Computed values

the gas-phase reaction NH2CH2CH2NH2 → 2 CH2NH2 was studied in rev-vdW-DF2//PBE0-D3(BJ) (remark: not checked against measurements), where its ΔHr(T = 298 K) equals 292.2 kJ mol⁻¹.